Compound	Case	Theory	Remark	Segregation energy from the same sort of site in bulk NiAl (negative if bound) (most stable site) [eV]
F occupying an interstitial site at the CsCl-type NiAl Σ5 (310)/[001] symmetric tilt grain boundary	1.29 solute atoms per nm²	RPBE	not checked against measurements	-2.04